Calculated properties

[r²SCAN+rVV10+SOC] AuCuSn2(10-10) (P-3m1), film thickness 3.7 Å (remark: doubtful: it includes the strain energy of another functional's geometry): surface energy per unit area = 0.81 J m⁻²
[PBE+D3] CaMgRb2F6 (Fm-3m): enthalpy of formation = -3.57 eV per atom
[PBEsol] Mg2PCl(11-20) (P-6m2), film thickness 6.7 Å: average nearest-neighbour interatomic distance = 2.531 Å, slab thickness d between the centres of the outermost atoms = 4.734 Å, closest atom–atom distance = 2.445 Å
[PBE] HfSnO4 (Cmmm): theoretical widest band gap in the vicinity of the Fermi level = 2.361 eV, theoretical ε(lowest unoccupied) − ε(highest occupied) = 2.361 eV
[PBEsol] Si5C3(0 1 0) (Cm), film thickness 6.4 Å: electron affinity = 4.77 eV
[PBE] MgSiO3(1 0 0) (C2/m), film thickness 18.8 Å: electron affinity = 3.34 eV
[PET-MAD-S 1.6 (machine-learned potential)] HfZrH4 (C2/m) (remark: doubtful: it relaxed to a cell whose proportions differ from the given one's by over 8%): polycrystalline shear modulus in the Voigt-Reuss-Hill approximation = 25.01 GPa, Young's modulus E in the Hill approximation = 69.51 GPa, Poisson's ratio (Voigt–Reuss–Hill average) = 0.390, polycrystalline longitudinal elastic wave velocity vl = 4.051 km s⁻¹, aggregate shear-wave velocity VS = 1.723 km s⁻¹, elastic Debye temperature θD = 278.9 K
[r2SCAN] CaBeTiPb2 (P4/nmm), (100) surface, 6.7 Å film: workfunction = 3.81 eV
[WC] BAlN2 (P-4m2), aluminum-site silicon, ε_biaxial = -1%, strain plane (001) in the ordered-cell basis, doping level 1/8 (remark: doubtful: it includes the strain energy of another functional's geometry): energy of substitution = 1.82 eV
[LDA] In3GaSe4 (Cm), neutral selenium vacancy defect (site 1 of 4), +1% biaxial (10-10) strain, 32-atom supercell, elemental reference states (remark: doubtful: it includes the strain energy of another functional's geometry): energy of formation = 2.70 eV
[LDA] layered hexagonal AlN (P63/mmc), (0001) surface, 14.6 Å film: electron affinity = 2.29 eV [experimental value: AlN (phase not stated): electron affinity = 1.9 eV (clean surface, approximate)]
[optB88-vdW] HfSnS2Se2 (Pm): mean atomic volume = 25.2 Å^3/atom
[PBEsol] cotunnite (PbCl2) (Pnma), (100) surface, 7.5 Å film: electron affinity = 2.91 eV
[PBE] LaAu, (110) film, about 10 Å thick, with Y for the outermost La: DOS within ~0.2 eV of EF = 0.836 states/eV per atom
[PBEsol] Ge2SSe3, neutral selenium vacancy defect (site 3 of 3) in a sheet, 36-atom simulation cell: DOS within ~0.4 eV of EF = 0.220 states/eV per atom
[PW91] ZnS, (10-10)-oriented slab, t ≈ 10 Å, outermost S atoms replaced with Te: electron affinity = 3.35 eV